DFT (PBEsol) predicts that Zr(Mg) (4-fold site) in Mg2O4Si in Cmc2_1 (sublattice concentration 1/12) has a substitution energy of 3.47 eV.
HSE06 hybrid DFT predicts that the (101) surface of AlAsZr4 in P4/mcc (t_film = 4.2 Å) has a calculated energy gap of 0.00 eV.
r2SCAN meta-GGA gives the (11-20) surface of AgAu2GaSc4 in R-3m (t_film = 9.5 Å) a WF of 3.78 eV.
BLYP gives Sn(Ge)^0 (site 5 of 7) in Ge11Sn in Pmm2 (24-atom supercell) a DOS within ~0.4 eV of E_F of 0.046 states/eV per atom.
vdW-DF2 predicts that a sheet of RhPCl2 in P3m1 (3 layers) (remark: doubtful) has an ionization potential of 7.53 eV.
PET-OMat-S (machine-learned potential) gives the (100) surface of AsNb3P2 in Fdd2 (t_film = 7.1 Å) a γ_surf of 2.02 J/m2.
r2SCAN meta-GGA gives Au2CaIn8Ir2Sr3 in Cm a volume per atom of 24.5 Å³/atom.
DFT (PBEsol) gives the (100) surface of Cu2GaGeLa in P4/nmm (t_film = 6.3 Å) (remark: doubtful) a DOS within ~0.2 eV of E_F of 0.655 states/eV per atom.
r2SCAN meta-GGA gives the (110) surface of Ca3Se4Sn in P4/mmm (t_film = 11.8 Å) a CBM depth below vacuum of 2.54 eV.
DFT (PBEsol) gives Mn substituting for Ru (site 1 of 2) in RuCu3O6 in R-3 (1 in 4) a substitution energy of -1.62 eV.
DFT (PBEsol) gives TaB2 in I41/amd an elastic modulus C33 of 653.8 GPa, an elastic modulus C44 of 223.9 GPa, a ν_H of 0.224, a polycrystalline longitudinal sound velocity of 7.011 km/s, a S-wave velocity of the polycrystalline material of 4.182 km/s and a Debye temperature derived from elastic moduli of 662.0 K. In the lab, TaB2 (P6/mmm) shows a Debye temperature of 452 K (calorimetric, low-temperature heat capacity).
rVV10 predicts that V(S)^0 (site 4 of 4) in Hf2PtS4Se2 in P3m1 (36-atom host supercell, chemical potentials taken from the elemental phases) (remark: doubtful) has an E_form of 4.33 eV.
HSE12s predicts that the (10-10) surface of Mo6Nb in R-3 (t_film = 3.4 Å) has a calculated energy gap of 0.00 eV.
HSE06 hybrid DFT gives AlCl2F2Rb in P4/mmm a calculated energy gap of 6.45 eV.
vdW-DF-cx gives Cl6Cs2TiTl in R-3 a maximum spin magnetic moment on a single atom of 0.909 μ_B.
DFT (PBEsol) gives V(F)^0 (site 3 of 3) in Cu2F7K3 in I4/mmm (24-atom host supercell, chemical potentials taken from the elemental phases) an E_form of 3.10 eV.
HSE06 hybrid DFT predicts that CIn2Ni6 in Fm-3m has a DOS within ~0.2 eV of E_F of 0.457 states/eV per atom.
r2SCAN meta-GGA gives CoLaSr in Cmcm a volume per atom of 33.7 Å³/atom.
r2SCAN meta-GGA predicts that Ni(V) in O7V2Y2 in Fd-3m (sublattice concentration 1/8) has an a of 9.990 Å, an average bond length at the dopant site (6 nearest neighbors) of 2.004 Å and a ΔV_atom/V_atom of -0.205 %.
PET-OMat-S (machine-learned potential) predicts that In6Ga4As3P3Sb4 in C222 has a volume per atom of 28.8 Å³/atom.
PET-OMat-S (machine-learned potential) gives AsIn5P2Sb2 in Imm2 a G_Hill of 24.75 GPa, a polycrystalline Young's modulus (Hill) of 62.74 GPa, a ν_H of 0.267, an empirically predicted hardness H_V of 3.737 GPa, a polycrystalline longitudinal sound velocity of 3.893 km/s and a S-wave velocity of the polycrystalline material of 2.194 km/s.
DFT (PBEsol) predicts that the (100) surface of β-Cl3CrRb in C2/m (t_film = 12.0 Å) (remark: not the ground state) has an ionization potential of 3.24 eV.
r2SCAN meta-GGA gives the (11-20) surface of InSbSe2 in R-3m (6.2 Å film) a γ_surf of 0.38 J/m2.
HSE06 hybrid DFT predicts that V(Ge)^0 (site 5 of 5) in Ge5S2Se2Te in Cm (30-atom host supercell, chemical potentials taken from the elemental phases) (remark: doubtful: it includes the strain energy of another functional's geometry) has an E_form of -0.04 eV.